First-principles data

Crystal  Theory  G [GPa]  Young's modulus [GPa]
monoclinic AgO  r2SCAN meta-GGA  20  55